DFT results

crystal & space group & case & method & remark & result \\
\hline
single arsenic vacancy near the interface of fully strained Al0.25Ga0.75As on (001)-oriented GaAs & - & 2.1 Å into the Al0.25Ga0.75As from interface 1, at a site bonded to 1 Al + 3 Ga & HISS & one site in one model; a metastable level in HSE06; the same calculation in HSE06 missed its lab check & transition level above valence band of GaAs (+3/+2) 0.21 eV; transition level above valence band of GaAs (+2/+1) 0.00 eV; transition level above valence band of GaAs (+1/0) 0.95 eV \\
amorphous Ga-Zn oxide (Ga:Zn = 5:1) & - & Ga atom (bonded to 4 O; 3.99 Å from the defect) at an O vacancy holding one H (charge +1; as H on metal; the missing O was bonded to 3 Ga; nearest metals Ga at 1.6 Å, Ga at 1.9 Å, Ga at 3.0 Å, Ga at 3.2 Å and Ga at 3.6 Å) & r²SCAN & such values missed their lab check; a learned potential made the glass; includes a lasting rearrangement of the glass & quadrupole coupling C_Q of ⁷¹Ga 18.1 MHz; field-gradient asymmetry η 0.60 \\
Pt(111)/wz-Al0.67Sc0.33N(0001)/Pt(111) heterostructure under short-circuit conditions & - & 8 cation planes thick, ordered alloy with zigzag chains of the rarer cation, fcc Pt strained to fit the film, abrupt single-domain model, with Mo in place of the metal of the electrode's first plane at its top interface, polarized away from the top interface & HSE06 band edges on the r²SCAN+rVV10 line-up & this method missed its lab check; an electrode reconstructed & electron barrier (interface that the polarization points away from) 1.13 eV; electron barrier (interface that the polarization points toward) 2.61 eV; hole barrier (interface that the polarization points away from) 3.20 eV; hole barrier (interface that the polarization points toward) 1.71 eV \\
interstitial molecular O2 in amorphous gallium zinc oxide (Ga:Zn = 1:1) & - & at a site beside a void where it rests at charge 0 as a triplet O2 molecule, with O bonded to Zn at 2.36 Å, and O bonded to no metal & HSE06 (relaxed in HSE06) & a learned potential made the glass; not checked against measurements, and a related check on crystals missed; one site in one model & transition level below conduction band (0/-2) 0.95 eV; transition level below conduction band (0/-1) 1.08 eV; transition level below conduction band (-1/-2) 0.82 eV \\
La,W co-doped antipolar orthorhombic Pbca Hf0.5Zr0.5O2 with 6.25% La and 3.12% W on the cation sites & - & stress-free, one quasi-random Zr15Hf14La2WO64 cell & HSE06 on r²SCAN+rVV10 geometries & not checked against measurements & theoretical band gap (counting any defect levels) 3.97 eV \\
polar orthorhombic HfO2 & Pca21, No. 29 & Y-C pair (Y_Hf–C_O), in its lowest form at each charge & r²SCAN & not checked against measurements & relaxation volume (charge -1, Fermi level at the valence band top) 10.9 Å³; relaxation volume (charge -1, Fermi level at the conduction band bottom) 9.1 Å³; slope of the formation energy with tensile biaxial strain in the (001) plane (charge -1, Fermi level at the valence band top) -98 meV/%; slope of the formation energy with tensile strain under uniaxial stress along [100] (charge -1, Fermi level at the valence band top) -66 meV/% \\
a-SiO2 terminated by OH at an areal density of 4.1 nm⁻² & - & band of the scissor of CH2 bonded to two C (mixed with the antisymmetric deformation of CH3 bonded to C; one mode per cell) at the reacting site after the step O-H* + O-Si(nPr)Cl2* → (O)2Si(nPr)Cl* + HCl (earlier: Si(nPr)Cl3 binds at O-H and loses Cl as HCl), 1.5 nm² cell & PBEsol & not checked against measurements; one small patch, and a learned potential made the glass; the product may have lower forms; rough, from few k-points & infrared intensity (per cell, summed over both in-plane directions) 0.6 km/mol \\
methyl-terminated OSG (SiCOH) with Me/Si = 1.0 (Si22C22O33H66 cell) & - & reaction Si-CH3 + CH3OH → Si-OCH3 + CH4 of one molecule with one Si-CH3 bond, at one 1.84 Å bond picked as typical, with the attacked Si bonded to 3 O and 1 C, and the leaving C to 3 H and 1 Si at angles of 110°, 111° and 112° to the bond & r²SCAN+rVV10 & the glass is a bond-switching model & zero-point correction to the energy of the molecule beside the bond before it reacts (relative to the free gas and the empty glass) 0.07 eV; zero-point correction to the transition-state energy (relative to the free gas and the empty glass) -0.05 eV; zero-point correction to the reaction energy (from the free gas and the empty glass, with the by-product removed to the gas) -0.01 eV \\